zinc-blende gallium(III) phosphide, diffusion of the Sn_Ga-V_Ga complex, path: the lowest for long-range travel, charge -2 / HSE06 (remark: a rival form or path lies close; not checked against measurements) / lowest eigenvalue of the saddle-point elastic dipole tensor relative to the orientation-averaged ground state (positive for lattice expansion): -4.2 eV / second-largest eigenvalue of the migration dipole tensor P_sad − ⟨P_gs⟩, ground state averaged over its orientations, positive sign for dilation: 0.0 eV / ΔP_max, largest principal elastic dipole of the transition state after subtracting the orientation-averaged ground-state dipole (positive for dilatation of the crystal): 5.5 eV
zinc-blende AlAs (space group F-43m), Ru migration by the interstitial mechanism, path: the lowest for long-range travel, charge 0 / PBEsol (remark: not checked against measurements) / lowest eigenvalue of the saddle-point elastic dipole tensor relative to the orientation-averaged ground state (positive for lattice expansion): 1.0 eV / second-largest eigenvalue of the migration dipole tensor P_sad − ⟨P_gs⟩, ground state averaged over its orientations, positive sign for dilation: 4.8 eV / ΔP_max, largest principal elastic dipole of the transition state after subtracting the orientation-averaged ground-state dipole (positive for dilatation of the crystal): 5.4 eV
cubic Y2O3 (space group Ia-3), Ni migration by the interstitial mechanism, path: the lowest for long-range travel, charge +2 / HSE06 (remark: the supercell may bias an open shell's anisotropy; not checked against measurements) / lowest eigenvalue of the saddle-point elastic dipole tensor relative to the orientation-averaged ground state (positive for lattice expansion): -3.7 eV / second-largest eigenvalue of the migration dipole tensor P_sad − ⟨P_gs⟩, ground state averaged over its orientations, positive sign for dilation: 6.0 eV / ΔP_max, largest principal elastic dipole of the transition state after subtracting the orientation-averaged ground-state dipole (positive for dilatation of the crystal): 8.1 eV
zinc-blende cadmium(II) telluride, diffusion of interstitial O, path: the lowest for long-range travel, charge 0 / HSE06 (remark: a rival form or path lies close; not checked against measurements) / lowest eigenvalue of the saddle-point elastic dipole tensor relative to the orientation-averaged ground state (positive for lattice expansion): -2.8 eV / second-largest eigenvalue of the migration dipole tensor P_sad − ⟨P_gs⟩, ground state averaged over its orientations, positive sign for dilation: -1.2 eV / ΔP_max, largest principal elastic dipole of the transition state after subtracting the orientation-averaged ground-state dipole (positive for dilatation of the crystal): 0.6 eV
wurtzite beryllia, diffusion of the Cl_O-V_O complex, path: the lowest for long-range travel within one plane, charge +1 / r2SCAN (remark: a rival form or path lies close; not checked against measurements) / lowest eigenvalue of the saddle-point elastic dipole tensor relative to the orientation-averaged ground state (positive for lattice expansion): 1.3 eV / second-largest eigenvalue of the migration dipole tensor P_sad − ⟨P_gs⟩, ground state averaged over its orientations, positive sign for dilation: 4.9 eV / ΔP_max, largest principal elastic dipole of the transition state after subtracting the orientation-averaged ground-state dipole (positive for dilatation of the crystal): 13.8 eV
zircon-type ZrSiO4, diffusion of the C_O-V_O complex, path: the lowest for long-range travel, charge -2 / HSE06 (remark: not checked against measurements) / lowest eigenvalue of the saddle-point elastic dipole tensor relative to the orientation-averaged ground state (positive for lattice expansion): -25.9 eV / second-largest eigenvalue of the migration dipole tensor P_sad − ⟨P_gs⟩, ground state averaged over its orientations, positive sign for dilation: -15.1 eV / ΔP_max, largest principal elastic dipole of the transition state after subtracting the orientation-averaged ground-state dipole (positive for dilatation of the crystal): 2.7 eV
cubic elemental silver (space group Fm-3m), diffusion of the Pt_Ag-V_Ag complex, path: the lowest for long-range travel / RPBE (remark: a rival form or path lies close; the same calculation in PBEsol missed its lab check) / lowest eigenvalue of the saddle-point elastic dipole tensor relative to the orientation-averaged ground state (positive for lattice expansion): -0.5 eV / second-largest eigenvalue of the migration dipole tensor P_sad − ⟨P_gs⟩, ground state averaged over its orientations, positive sign for dilation: 0.7 eV / ΔP_max, largest principal elastic dipole of the transition state after subtracting the orientation-averaged ground-state dipole (positive for dilatation of the crystal): 5.8 eV